Computed values

[r²SCAN+rVV10] orthorhombic ordered ZnGe₀.₅Si₀.₅As₂ (No. 17): ρ_calc = 5.07 g cm⁻³, energy relative to competing phases = 1 meV atom⁻¹, cohesive energy Ec = 3.30 eV/atom
[DFT (r2SCAN)] GaHfF7 (C2/m): ρ_calc = 5.96 g cm⁻³, cohesive energy Ec = 5.23 eV/atom
[DFT (r2SCAN)] rhombohedral CTc₃ (No. 166): ρ_calc = 10.46 g cm⁻³, cohesive energy Ec = 6.52 eV/atom, total density of states (TDOS) at EF = 0.785 per eV per atom
[r²SCAN+rVV10] hexagonal aluminum fluoride (No. 191): ρ_calc = 2.79 g cm⁻³, energy relative to competing phases = 22 meV atom⁻¹, cohesive energy Ec = 5.49 eV/atom; vs experiment: AlF3 (R-3c): cohesive energy = 2067.5 kJ/mol (298.15 K, enthalpy of atomisation at 298 K); AlF3 (trigonal, R-3c): density = 3.1 g/cm³
[r²SCAN+rVV10] zeta-V2O5 (C2/m): ρ_calc = 3.54 g cm⁻³, energy relative to competing phases = 32 meV atom⁻¹, cohesive energy Ec = 5.92 eV/atom; vs experiment: V2O5 (Pmmn): density = 3.4 g/cm³ (given as relative density); V2O5 (orthorhombic, Pmmn): cohesive energy = 3802 kJ/mol (atomization energy at 0 K)
[DFT (r2SCAN)] trigonal Au₂P₂Th (No. 164): ρ_calc = 10.96 g cm⁻³, energy relative to competing phases = 56 meV atom⁻¹, cohesive energy Ec = 4.66 eV/atom
[DFT (r2SCAN)] tetragonal AlNi₅Se (No. 123): ρ_calc = 7.87 g cm⁻³, energy relative to competing phases = 90 meV atom⁻¹, cohesive energy Ec = 4.48 eV/atom, total density of states (TDOS) at EF = 0.63 per eV per atom
[DFT (r2SCAN)] tetragonal CdLiSn₄ (No. 123): ρ_calc = 6.68 g cm⁻³, cohesive energy Ec = 2.56 eV/atom, total density of states (TDOS) at EF = 0.458 per eV per atom
[DFT (r2SCAN)] hexagonal HfZr₅ (No. 189): ρ_calc = 7.53 g cm⁻³, energy relative to competing phases = 27 meV atom⁻¹, cohesive energy Ec = 5.79 eV/atom, total density of states (TDOS) at EF = 0.75 per eV per atom
[DFT (r2SCAN)] hexagonal PRhSc (No. 189): ρ_calc = 6.57 g cm⁻³, energy relative to competing phases = 8 meV atom⁻¹, cohesive energy Ec = 5.67 eV/atom, total density of states (TDOS) at EF = 0.64 per eV per atom
[r²SCAN+rVV10] rhombohedral As₂IKO₃ (No. 160): ρ_calc = 4.00 g cm⁻³, energy relative to competing phases = 2 meV atom⁻¹, cohesive energy Ec = 3.88 eV/atom
[DFT (r2SCAN)] aluminogermanate sodalite Al₃ClGe₃Li₄O₁₂: ρ_calc = 2.90 g cm⁻³, energy relative to competing phases = 11 meV atom⁻¹, cohesive energy Ec = 5.25 eV/atom
[DFT (r2SCAN)] Ti3O2F (P4/mmm): ρ_calc = 4.60 g cm⁻³, total density of states (TDOS) at EF = 0.318 per eV per atom
[r²SCAN+rVV10] rhombohedral molybdenum trioxide (No. 161): ρ_calc = 4.66 g cm⁻³, cohesive energy Ec = 5.72 eV/atom; vs experiment: MoO3 (molybdite, Pnma): density = 4.72 g/cm³ (calculated from X-ray cell); MoO3 (rhombic, Pnma): cohesive energy = 5.5367 eV per atom (0 K)
[DFT (r2SCAN)] NaSbS2 (P2/c): ρ_calc = 3.64 g cm⁻³, energy relative to competing phases = 56 meV atom⁻¹, cohesive energy Ec = 3.13 eV/atom; vs experiment: NaSbS2 (β, NaCl type, high-temperature modification, Fm-3m): density = 3.6 g/cm³ (X-ray density)
[DFT (PBEsol)] tetragonal LiPV (No. 129): ρ_calc = 3.50 g cm⁻³, total density of states (TDOS) at EF = 0.51 per eV per atom
[r²SCAN+rVV10] monoclinic BaBiSb (No. 11): ρ_calc = 7.14 g cm⁻³, energy relative to competing phases = -6 meV atom⁻¹, cohesive energy Ec = 3.39 eV/atom, total density of states (TDOS) at EF = 0.12 per eV per atom
[DFT (r2SCAN)] hexagonal C₂Li₄N₂Zn (No. 187): ρ_calc = 2.49 g cm⁻³, energy relative to competing phases = 166 meV atom⁻¹, cohesive energy Ec = 3.95 eV/atom, total density of states (TDOS) at EF = 0.01 per eV per atom
[r²SCAN+rVV10] trigonal ordered Rb₀.₅Na₀.₅CdSb (No. 164): ρ_calc = 5.24 g cm⁻³, energy relative to competing phases = 12 meV atom⁻¹, cohesive energy Ec = 2.16 eV/atom
[DFT (PBEsol)] cubic Ge₃Li₇Zn₅ (No. 215): ρ_calc = 4.52 g cm⁻³, total density of states (TDOS) at EF = 0.16 per eV per atom
[r²SCAN+rVV10] rhombohedral AlBiCl₆ (No. 148): ρ_calc = 3.89 g cm⁻³, cohesive energy Ec = 3.25 eV/atom
[DFT (PBEsol)] Th3GeC2 (P63/mmc): ρ_calc = 10.22 g cm⁻³, total density of states (TDOS) at EF = 0.56 per eV per atom
[DFT (r2SCAN)] hexagonal terbium monotelluride (No. 194): ρ_calc = 8.05 g cm⁻³, total density of states (TDOS) at EF = 0.492 per eV per atom
[DFT (PBE)] cubic zirconium dialuminide (No. 227): ρ_calc = 4.53 g cm⁻³, energy relative to competing phases = -33 meV atom⁻¹, cohesive energy Ec = 4.89 eV/atom, total density of states (TDOS) at EF = 0.27 per eV per atom; vs experiment: ZrAl2 (P63/mmc): density = 4.561 g/cm³ (X-ray density)
[DFT (r2SCAN)] monoclinic Ba₂F₈LuNa (No. 8): ρ_calc = 4.95 g cm⁻³, cohesive energy Ec = 5.35 eV/atom
[DFT (PBEsol)] rock-salt ThC (Fm-3m): ρ_calc = 10.92 g cm⁻³, total density of states (TDOS) at EF = 0.55 per eV per atom; vs experiment: density = 10.6 g/cm³ (cubic, 298 K)
[r²SCAN+rVV10] orthorhombic Ba₃Br₁₀Pb₂ (No. 62): ρ_calc = 5.58 g cm⁻³, energy relative to competing phases = 8 meV atom⁻¹, cohesive energy Ec = 3.79 eV/atom
[DFT (r2SCAN)] tetragonal Ca₄NaPb₁₃Sb₂ (No. 83): ρ_calc = 8.77 g cm⁻³, energy relative to competing phases = 56 meV atom⁻¹, cohesive energy Ec = 2.92 eV/atom, total density of states (TDOS) at EF = 0.47 per eV per atom
[DFT (r2SCAN)] monoclinic CdF₇GeK (No. 5): ρ_calc = 4.29 g cm⁻³, energy relative to competing phases = 15 meV atom⁻¹, cohesive energy Ec = 3.95 eV/atom
[r²SCAN+rVV10] SiB3N3H4 (Pmn21): ρ_calc = 1.44 g cm⁻³, energy relative to competing phases = 13 meV atom⁻¹, cohesive energy Ec = 5.07 eV/atom
[DFT (r2SCAN)] hexagonal LiPPb (No. 186): ρ_calc = 5.81 g cm⁻³, energy relative to competing phases = 82 meV atom⁻¹, cohesive energy Ec = 2.94 eV/atom
[r²SCAN+rVV10] rhombohedral H₆MgTh (No. 166): ρ_calc = 5.73 g cm⁻³, energy relative to competing phases = 35 meV atom⁻¹, cohesive energy Ec = 3.19 eV/atom